An isolated sheet of Hf$_{2}$SnS$_{3}$Se$_{3}$ was studied in HSE (remark: doubtful: it includes the strain energy of another functional's geometry), where its mixing enthalpy ΔH$_{mix}$ with respect to SnSSe and HfSSe in the same 2D structure equals 53.38 meV/atom.